diamond cubic Si (Fd-3m), point defect Cl_{i}, charge +1 / PBEsol (partly with r²SCAN force constants) + T-matrix (remark: not checked against measurements; from a small supercell, whose images affect the defect strongly; rough, as an atom is too loosely held to be harmonic) / lowest phonon resonance frequency (sharp or broad resonance) in the scattering phase shifts: 1.6 THz
corundum-type Ga2O3, point defect P_{Ga}, neutral / r²SCAN + T-matrix (remark: not checked against measurements) / lowest phonon resonance frequency (sharp or broad resonance) in the scattering phase shifts: 4.1 THz
MgO (Fm-3m), point defect C_{i}, neutral, 2 unpaired electrons / PBEsol (partly with r²SCAN force constants) + T-matrix (remark: not checked against measurements; leaves out scattering by the defect's spin or reorientation) / lowest phonon resonance frequency (sharp or broad resonance) in the scattering phase shifts: 4.7 THz
β-Si3N4, point defect Sn_{Si}, neutral / HSE06 (partly with r²SCAN force constants) + T-matrix (remark: not checked against measurements; this method makes the pure crystal's conductivity far too high) / lowest phonon resonance frequency (sharp or broad resonance) in the scattering phase shifts: 4.1 THz
bixbyite In2O3 (Ia-3), point defect P_{O}, charge +3, P relaxed off the site, like an interstitial beside a vacancy / r²SCAN + T-matrix (remark: not checked against measurements; the defect's scattering is probably a little low; a charged defect's resonance can depend on the cell's size) / lowest phonon resonance frequency (sharp or broad resonance) in the scattering phase shifts: 1.8 THz
3C-SiC (F-43m), point defect Na_{C}, charge +2, 1 unpaired electron, Na relaxed off the site / PBEsol (partly with r²SCAN force constants) + T-matrix (remark: not checked against measurements; the defect's scattering is probably a little low; a charged defect's resonance can depend on the cell's size; leaves out scattering by the defect's spin or reorientation; from a small supercell, whose images affect the defect strongly; rough, as an atom is too loosely held to be harmonic) / lowest phonon resonance frequency (sharp or broad resonance) in the scattering phase shifts: 1.3 THz
zinc-blende GaP, point defect Cr_{Ga}, charge -1, 4 unpaired electrons / HSE06 (partly with r²SCAN force constants) + T-matrix (remark: not checked against measurements; the defect's scattering is probably a little low; a charged defect's resonance can depend on the cell's size; leaves out scattering by the defect's spin or reorientation; rough, as its electronic state depends on the k-points) / lowest phonon resonance frequency (sharp or broad resonance) in the scattering phase shifts: 1.8 THz
tetragonal GeO2, point defect Hf_{Ge}, neutral / PBEsol (partly with r²SCAN force constants) + T-matrix (remark: not checked against measurements) / lowest phonon resonance frequency (sharp or broad resonance) in the scattering phase shifts: 1.7 THz